Calculated properties

formula & symmetry & system & functional & remark & result \\
\hline
YNi$_{2}$Cu$_{4}$ & - & (101) slab, about 8 Å thick (on the ordered crystal's own axes), with Ag for the outermost Cu & rev-vdW-DF2 & - & density of states within about 0.2 eV of the Fermi level 0.595 states/eV per atom \\
NiAs-type ZrTe & P6$_{3}$/mmc, no. 194 & - & HISS+SOC & - & theoretical band gap 0.00 eV \\
Ta$_{5}$Nb$_{5}$C$_{2}$N$_{3}$ & P3m1, no. 156 & germanium substituting for carbon (site 1 of 2), 16.7% Ge & DFT-PBEsol & - & density of states within about 0.4 eV of the Fermi level 0.392 states/eV per atom \\
Cs3NaTe4 & Immm & (010) surface, 9.7 Å film & PET-MAD-S 1.6 (machine-learned potential) & - & surface energy 0.34 J/m2 \\
Au$_{3}$In & - & (001) slab, about 10 Å thick, with Al for the outermost In & hybrid DFT (HSE06) & doubtful & work function 4.96 eV \\
Mg$_{2}$La$_{8}$In & C2/m, no. 12 & (001)-oriented surface, 22.8 Å film & DFT (r2SCAN) & - & mean distance to the nearest neighbour 3.365 Å; distance between the film's outermost nuclei 21.38 Å; shortest distance between two atoms 3.244 Å \\
PbSn$_{5}$Se$_{6}$ & C2/m, no. 12 & neutral argon interstitial, 36-atom cell & PBE0+SOC & - & theoretical widest gap near the Fermi level 0.867 eV; theoretical gap between filled and empty levels 0.867 eV \\
Rh6PtGa & C2/m & neutral Pt-on-Ga antisite, 32-atom cell & hybrid DFT (HSE06) & - & density of states within about 0.4 eV of the Fermi level 0.835 states/eV per atom \\
Ag$_{3}$VTe$_{4}$ & Pmn2$_{1}$, no. 31 & - & HSEsol & doubtful & theoretical widest gap near the Fermi level 0.725 eV; theoretical gap between filled and empty levels 0.725 eV \\
YPt$_{2}$Ge & P6$_{3}$/mmc, no. 194 & neutral antisite germanium on the yttrium sublattice, 32-atom cell & DFT-PBEsol & - & density of states within about 0.4 eV of the Fermi level 0.399 states/eV per atom \\
MgMn$_{2}$F$_{6}$ & R-3, no. 148 & (0001)-oriented surface, 10.1 Å film & DFT (r2SCAN) & - & surface energy 0.15 J/m2 \\
orthorhombic CoSe$_{2}$ & - & aluminum substituting for cobalt, 1 in 8 & optPBE-vdW & doubtful: it includes the strain energy of another functional's geometry & substitution energy -0.45 eV \\
MoRu$_{3}$Al$_{2}$ & P4/mmm, no. 123 & zinc substituting for aluminum, 1 in 8 & hybrid DFT (HSE06) & - & density of states within about 0.4 eV of the Fermi level 0.381 states/eV per atom \\
Bi2MoO6 & C2/m & - & DFT-PBEsol & - & formation energy -1.70 eV/atom \\
Zr$_{3}$V$_{3}$C & Fd-3m, no. 227 & - & DFT-PBEsol & - & density of states within about 0.4 eV of the Fermi level 1.204 states/eV per atom \\
delafossite AgInO2 & R-3m & Li substituting for In, 1 in 7 & DFT (r2SCAN) & - & lattice constant a 3.254 Å; lattice constant c 18.78 Å; mean distance from the doped site to its 6 nearest neighbours 2.192 Å; change in volume per atom -3.084 % \\
HfRhAs & Pnma, no. 62 & (001)-oriented surface, 11.3 Å film & r2SCAN+SOC & - & theoretical band gap 0.00 eV \\
SnSiO$_{3}$ & R-3, no. 148 & neutral oxygen interstitial, 30-atom cell & DFT (r2SCAN) & - & largest shift of a host atom 0.190 Å \\
TaSiC$_{2}$ & P-4m2, no. 115 & zirconium substituting for tantalum, 1 in 8 & hybrid DFT (HSE06) & - & density of states within about 0.4 eV of the Fermi level 0.191 states/eV per atom \\
Ti$_{3}$Nb$_{3}$Ir$_{2}$ & Pmm2, no. 25 & - & hybrid DFT (HSE06) & - & density of states within about 0.4 eV of the Fermi level 0.659 states/eV per atom \\
TiMoSe4 & - & As substituting for Se (next to 1 Mo and 2 Ti) in a sheet, 4.17% As & DFT (LDA) & - & work function 5.79 eV \\
YCu$_{3}$Ga$_{2}$ & P6$_{3}$/mmc, no. 194 & (10-10)-oriented surface, 10.6 Å film & DFT-PBEsol & - & surface energy 1.70 J/m2 \\
ordered Hf$_{0.6}$Ti$_{0.4}$C & C2/m, no. 12 & niobium substituting for titanium, 1 in 6 & hybrid DFT (HSE06) & - & density of states within about 0.4 eV of the Fermi level 0.114 states/eV per atom \\
RuIr$_{4}$ & I4/m, no. 87 & (110)-oriented surface, 12.8 Å film & DFT-PBEsol & - & density of states within about 0.2 eV of the Fermi level 1.086 states/eV per atom \\
Cd$_{3}$Zn$_{2}$S$_{2}$Se$_{3}$ & R3m, no. 160 & (11-20)-oriented surface, 6.1 Å film & hybrid DFT (HSE06) & - & electron affinity 3.68 eV \\
Cs$_{3}$Rb$_{2}$AuBi$_{2}$ & R-3m, no. 166 & - & DFT (r2SCAN) & - & shear modulus (Hill average) 6.19 GPa; Young's modulus (Hill average) 16.19 GPa; elastic constant C11 26.57 GPa; elastic constant C12 10.75 GPa; elastic constant C13 4.32 GPa; elastic constant C33 34.04 GPa \\
WRu$_{3}$CoSi$_{5}$ & P4mm, no. 99 & (110)-oriented surface, 6.2 Å film & HISS & - & density of states within about 0.2 eV of the Fermi level 0.384 states/eV per atom \\
GaAlBAs$_{3}$ & Pm, no. 6 & sulfur substituting for arsenic (site 6 of 6), 1 in 24 & WC & doubtful: it includes the strain energy of another functional's geometry & substitution energy 0.48 eV \\
IrCuAl$_{2}$ & Cmme, no. 67 & antimony substituting for iridium, 1 in 8 & PET-OMat-S (machine-learned potential) & - & substitution energy 5.31 eV \\
FePd$_{7}$ & Fm-3m, no. 225 & neutral antisite iron on the palladium sublattice (next to 12 Pd), 32-atom cell, Fe-rich & hybrid DFT (HSE06) & doubtful: it includes the strain energy of another functional's geometry & formation energy -1.76 eV \\
WAs & I4$_{1}$md, no. 109 & - & DFT (LDA) & doubtful: it includes the strain energy of another functional's geometry & formation energy 0.11 eV/atom \\
L12 Ni3Ge & Pm-3m & Si substituting for Ni, 1 in 24 & DFT (r2SCAN) & - & lattice constant a 3.540 Å; mean distance from the doped site to its 12 nearest neighbours 2.493 Å; change in volume per atom 0.638 % \\